First-principles data

With DFT-HSE06, we obtain for a sheet of Ge4H (with Br for the outermost H) an ionization energy of 5.8 eV.

With PBE0@PBE, we obtain for the (110) surface of zinc-blende GaN [F-43m] (6.4 Å film) an ionization energy of 7.0 eV. In experiments on GaN (P63mc), the ionisation energy is 7.5 eV (p-type; sum of electron affinity and band gap).

Calculations on a 2D sheet of AsP [C2] (3-layer-thick film) with r2SCAN+D3(BJ) yield an ionization energy of 4.5 eV.

Calculations on a (001) slab of scheelite-type ZrGeO$_{4}$ (film 7.9 angstroms in thickness) with BLYP yield an ionization energy of 7.4 eV.

Calculations on a (110) slab of Si$_{2}$CGe [Pmc2$_{1}$] (film 12.0 angstroms in thickness) with PBE+D3 yield an ionization energy of 4.9 eV.

With DFT-r2SCAN, we obtain for a film, in (010) orientation, of CdHg$_{2}$Te$_{3}$ (approximately 14 Å thick, {110} in cubic notation) an ionization energy of 5.2 eV.

Calculations on a film, in (11-20) orientation, of CsKBr$_{2}$ (thickness ~7 Å, Tl replacing the outermost Cs atoms) with DFT-r2SCAN yield an ionization energy of 5.9 eV.

With SCAN, we obtain for a film, in (0001) orientation, of Al$_{2}$O$_{3}$ (film thickness ~9 Å) an ionization energy of 7.0 eV.